Computed values

Compound	Space group	System	Theory	Remark	Result
CsAg₂Br₂Cl	Ama2	-	PBEsol	-	effective mass of electrons 0.35 m_e
K2NiF4-type K₂CoF₄	I4/mmm	(0 0 1) facet, 13.0 Å slab	r2SCAN	-	average nearest-neighbor distance 2.205 Å; slab thickness d between the centres of the outermost atoms 10.53 Å; smallest interatomic separation 1.998 Å
K₂NaIrCl₆	I4/m	neutral Hᵢ center, 30-atom host supercell	N12	-	net spin magnetic moment per cell 1 μ_B; largest atomic spin magnetic moment 0.548 μ_B
Y₂LuScS₆	C2/m	-	optPBE-vdW	-	theoretical E_gap 0.75 eV
CaZr₅N₆	C2/m	(0 1 0) facet, 14.6 Å slab	r2SCAN	-	workfunction 2.65 eV
CaAg₆Al₆	C2/m	Cd_Ag center (site 3 of 3), site fraction 1/12	r2SCAN	-	substitution energy 0.50 eV
Co5Pt4	I4/mmm	-	HSE06	doubtful: it includes the strain energy of another functional's geometry	ΔH_f -0.31 eV/atom
Ag₄CdGe₂S₇	Cc	Cl_S center (site 6 of 7), site fraction 1/14	LDA	doubtful: the moment doesn't fit the electron count, so bands are partly filled on this k-mesh	theoretical maximum gap around the Fermi energy 0.341 eV; theoretical occupied-unoccupied gap 0.000 eV
Nb3Au	Pm-3n	Zr substituting for Au, 25% Zr	r2SCAN	-	cell parameter a 5.252 Å; average of the 12 shortest interatomic distances from the doping site 2.942 Å; change in cell volume per atom 2.085 %
Ca2RuAgO6	R3	K substituting for Ca (site 1 of 2), 1 in 14	HSE06	doubtful: the run may have ended in a false, metastable or unconverged electronic or spin state	substitution energy 4.79 eV
PtCuAl	F4̄3m	-	PET-OMat-S (machine-learned potential)	-	longitudinal sound velocity v_l (polycrystalline) 3.923 km s⁻¹; isotropic aggregate V_S 1.061 km s⁻¹; Debye temperature from elastic constants 140.8 K
Sr₂SeBr₂	R3̄m	freestanding sheet, layer count 1	PBEsol+D3(BJ)+SOC	-	E_vac − E_CBM 3.29 eV
NpIrSn	P6̄2m	-	r2SCAN	-	density of states within about 0.2 eV of the Fermi energy 0.778 states/eV per atom; spin polarisation of the electronic states near the Fermi level 57.86 %; largest atomic spin magnetic moment 3.574 μ_B
ferropseudobrookite (FeTi₂O₅)	-	neutral Vac_Fe center, 48-atom host supercell	HSE06	-	theoretical maximum gap around the Fermi energy 1.498 eV; theoretical occupied-unoccupied gap 0.336 eV; net spin magnetic moment per cell 22 μ_B; largest atomic spin magnetic moment 3.878 μ_B
Y₃Ni₈Ga	Cm	neutral Vac_Y center (next to 3 Ga, 12 Ni and 1 Y), 36-atom host supercell	PBEsol	-	density of states within about 0.4 eV of the Fermi energy 0.807 states/eV per atom
B₄CO₄	I4̄	-	MACE-MPA-0 (machine-learned potential)	-	bulk modulus B 224 GPa
VCo2Ga3	P4/mmm	(110) surface, 3.9 Å film	HSE06	-	theoretical E_gap 0.00 eV
MnP-type PdSi	Pnma	(1 1 0) facet, 7.3 Å slab	rev-vdW-DF2	-	density of states within about 0.2 eV of the Fermi energy 0.313 states/eV per atom
Co2Ni2GeSi3	Pm	neutral Si-on-Ge antisite, 32-atom cell, from the pure elements	r²SCAN+rVV10+SOC	doubtful: it includes the strain energy of another functional's geometry	defect formation enthalpy ΔH_f -0.53 eV
Mg3BN3	P63/mmc	Cr substituting for B, 1 in 8	PBEsol	doubtful: the moment doesn't fit the electron count, so bands are partly filled on this k-mesh	net spin magnetic moment per cell 2.781 μ_B; largest atomic spin magnetic moment 2.007 μ_B
Ti₄Co₇Ge₃Si₃	R3m	Cu_Co center (12-fold site), site fraction 1/14	r²SCAN+rVV10	-	density of states within about 0.4 eV of the Fermi energy 0.678 states/eV per atom
PdCu₄Sb	F4̄3m	Pt_Cu center, site fraction 1/16	r²SCAN+rVV10	doubtful: it includes the strain energy of another functional's geometry	substitution energy -0.16 eV
Hf2TaIr	P4/mmm	(110) surface, 6.9 Å film	HSE06	doubtful	density of states within about 0.2 eV of the Fermi energy 0.939 states/eV per atom
HfTiNb₂Ge₂	I4mm	(1 0 0) facet, 5.7 Å slab	r2SCAN	-	γ_surf 2.30 J/m²
TaNb₂Si₂	P4/mbm	(1 0 0) facet, 10.0 Å slab	MS-B86bl	-	workfunction 4.13 eV
RbCaBrI₂	P2₁/m	(0 1 0) facet, 6.9 Å slab	HSE06	-	IP 6.58 eV
HfTi4C5	C2/m	(100) surface, 8.9 Å film	r2SCAN	-	density of states within about 0.2 eV of the Fermi energy 0.498 states/eV per atom
Ta₃Mo₄	R3̄m	-	EAM (force field)	without LO-TO splitting	maximum zone-center phonon frequency (no LO-TO splitting) 233 cm^-1
HfZrBi	I4mm	-	TM	-	density of states within about 0.2 eV of the Fermi energy 0.912 states/eV per atom; Fermi-surface average of v_F 2.782 10⁵ m/s
EuHgPb	P6₃mc	(101̄0) facet, 17.2 Å slab	HSE06	doubtful	density of states within about 0.2 eV of the Fermi energy 0.263 states/eV per atom
RbNa2NiO2	I4/mmm	-	r2SCAN	-	average volume per atom 16.8 Å3/atom
TiCu4ZnAl2	P4/mmm	neutral Al vacancy (next to 8 Cu and 4 Ti), 32-atom cell, from the pure elements	PET-OMAD-S (machine-learned potential)	-	defect formation enthalpy ΔH_f 2.58 eV